formula, space group, method, result
Mo4P5, I41md, r2SCAN, ΔH_f -0.5 eV per atom
In8BeZn4CdPbSe20, I-4, r2SCAN+rVV10, density ρ 5.52 g/cm3; energy relative to competing phases 46 meV atom⁻¹; crystal binding energy relative to isolated atoms 3.26 eV per atom
Cs2InIrTe2Se2, R-3m, r2SCAN, ΔH_f -0.8 eV per atom
CaGeO3 perovskite, Pnma, r2SCANh, calculated E_g 3.8 eV